Q: What does PBEsol on HSE06 geometries give for S<sub>N</sub>–Mn<sub>Ga</sub> in alpha-GaN (charge +1, spin 2, about Cs symmetry, nucleus: Ga with 4 N at 1.93 to 1.96 Å, 3.28 Å from the atom with the most spin, mean of 2 alike)?
A: The ⁶⁹Ga quadrupolar coupling constant C<sub>Q</sub> is -5.90 MHz and the local spin population from Voronoi analysis is 0.014 electrons.